Simulation summary

ωB97M-V//ωB97X-D3(BJ) predicts that gaseous SeO2(OH)2 (name: dihydroxodioxoselenium) has a weight of O-centered 2p orbitals in the relaxed anion's excess-electron orbital of 61 %, a weight of Se-centered 4s orbitals in the relaxed anion's excess-electron orbital of 16 %, a weight of Se-centered 4p orbitals in the relaxed anion's excess-electron orbital of 15 %, an excess-electron orbital weight outside the occupied free-atom shells (relaxed anion) of 5 % and a r.m.s. radius of the attached electron's orbital in the geometry-optimised anion of 1.9 Å. ωB97M-V//ωB97X-D3(BJ) gives gaseous SnOCl (name: chlorooxotin) a weight of O-centered 2p orbitals in the relaxed anion's excess-electron orbital of 71 %, a weight of Sn-centered 5s orbitals in the relaxed anion's excess-electron orbital of 10 %, a weight of Cl-centered 3p orbitals in the relaxed anion's excess-electron orbital of 9 %, a weight of Sn-centered 5p orbitals in the relaxed anion's excess-electron orbital of 7 % and a r.m.s. radius of the attached electron's orbital in the geometry-optimised anion of 1.8 Å. ωB97M-V//ωB97X-D3(BJ) gives gaseous IrO3 (name: iridium trioxide) a weight of O-centered 2p orbitals in the relaxed anion's excess-electron orbital of 59 %, a weight of Ir-centered 5d orbitals in the relaxed anion's excess-electron orbital of 40 % and a r.m.s. radius of the attached electron's orbital in the geometry-optimised anion of 1.4 Å. ωB97M-V//ωB97X-D3(BJ) gives gaseous PO(OH)2 (name: dihydroxooxophosphorus) a weight of O-centered 2p orbitals in the relaxed anion's excess-electron orbital of 47 %, a weight of P-centered 3p orbitals in the relaxed anion's excess-electron orbital of 23 %, a weight of P-centered 3s orbitals in the relaxed anion's excess-electron orbital of 17 %, a weight of H-centered 1s orbitals in the relaxed anion's excess-electron orbital of 6 %, an excess-electron orbital weight outside the occupied free-atom shells (relaxed anion) of 5 % and a r.m.s. radius of the attached electron's orbital in the geometry-optimised anion of 1.7 Å. ωB97M-V//ωB97X-D3(BJ) gives gaseous InO(OH) (name: hydroxooxoindium) a weight of O-centered 2p orbitals in the relaxed anion's excess-electron orbital of 87 %, a weight of In-centered 5s orbitals in the relaxed anion's excess-electron orbital of 7 % and a r.m.s. radius of the attached electron's orbital in the geometry-optimised anion of 1.5 Å. ωB97M-V//ωB97X-D3(BJ) predicts that gaseous OCH3 (name: methoxy radical) has a weight of O-centered 2p orbitals in the relaxed anion's excess-electron orbital of 81 %, a weight of H-centered 1s orbitals in the relaxed anion's excess-electron orbital of 16 % and a r.m.s. radius of the attached electron's orbital in the geometry-optimised anion of 1.3 Å.